Computed values

MS-PBEl predicts that trigonal ScYNa2S4 (P-3m1, No. 164) (remark: doubtful) has a m_h* (harmonic average over directions) of 0.606 mₑ.
WC predicts that orthorhombic CuLaY (Cmcm, No. 63) has a mean atomic volume of 25.9 Å3/atom.